Simulation summary

| compound | symmetry | theory | remark | E<sub>mix</sub> (ref. ScBi<sub>2</sub>S<sub>4</sub>Cl and ScBi<sub>2</sub>Se<sub>4</sub>Cl, both C2/m) [meV atom⁻¹] |
|---|---|---|---|---|
| ScBi2Se3SCl | Cm | DFT-LDA | doubtful: it includes the strain energy of another functional's geometry | -1.405 |